Calculated properties

Calculations on O-site S (6-fold site) in Ca2Ga2O5 (space group Ima2) (on 1 of 20 sublattice sites) with r²SCAN yield a substitutional energy of 4.11 eV.

With HSE, we obtain for Ca-site Bi (site 3 of 3) in calcium metagermanate wollastonite (space group P-1) (on 1 of 6 sublattice sites) (remark: doubtful: it includes the strain energy of another functional's geometry) a substitutional energy of 7.06 eV.

With GGA-PBEsol, we obtain for Zn-site Al in AuZnGe (space group F-43m) (on 1 of 8 sublattice sites) (remark: doubtful) a substitutional energy of -0.50 eV.

Calculations on N substituting for O in HHgOF (space group P212121) (1 in 8) with LDA (remark: doubtful: it includes the strain energy of another functional's geometry) yield a substitutional energy of 3.64 eV.